Calculations on copper atoms randomly occupying ruthenium lattice sites in hexagonal ruthenium metal (space group P63/mmc, no. 194) (6.2 per 100 lattice sites) with PBEsol yield a closest Cu···Cu contact of 2.59 angstrom, a shortest Cu–Ru distance of 2.59 angstrom and a closest Ru···Ru contact of 2.57 angstrom.